Calculations on Na2GaAlO4 (C2/m) with SevenNet-l3i5 (machine-learned potential) yield a formation energy of -2.17 eV/atom. With PBEsol, we obtain for the Ta-Mo compound TaMo (R-3m) ((0001) in-plane biaxial strain of +4.5%, no out-of-plane cell relaxation) a calculated bandgap energy of 0.00 eV. Calculations on Mo6PtAl (Pm-3) (+0.75% uniaxial strain along [111]) with PBEsol yield an a-axis length of 4.944 Å, a theoretical density of 10.96 g cm⁻³, an average distance from each atom to its closest neighbor of 2.511 Å, a shortest Al–neighbor distance in the first coordination shell of 2.748 Å, a longest Al–neighbour distance in the first coordination sphere of 2.760 Å and a mean transverse normal strain of -0.247 %. Calculations on GeSe (F-43m) with rev-vdW-DF2 yield a density of states N(E) averaged over approximately E_F ± 0.2 eV of 0.200 states/eV per atom, an average Fermi velocity of 3.632 10⁵ m/s and an E − E(Pnma) of 300.8 meV atom⁻¹. With PBEsol, we obtain for Sc5AlN6 (R32) a m_h* (harmonic average over directions) of 0.377 mₑ, a G_VRH of 72.42 GPa, a Hill-averaged Young's modulus of 190.8 GPa, a polycrystalline Poisson's ratio ν (Hill average) of 0.317 and a v_L (polycrystal) of 8.586 km s⁻¹. Calculations on PbTa4C4Sn (P3m1) with MACE-MPA-0 (machine-learned potential) yield a formation energy of 0.15 eV/atom. With PET-OMat-S (machine-learned potential), we obtain for TaSTe (F-43m) (remark: doubtful: the cell is unstable against strain in DFT) a G_VRH of 14.90 GPa, a Hill-averaged Young's modulus of 41.11 GPa, a C11 of 73.60 GPa, a C12 of 48.24 GPa, a C44 of 16.60 GPa and a polycrystalline Poisson's ratio ν (Hill average) of 0.379. With PET-OMat-S+D3(BJ) (machine-learned potential), we obtain for Ag2SnBr6 (silver tin bromide) (Fm-3m) a lowest zone-center optical phonon frequency (negative if imaginary) of -88.25 cm-1.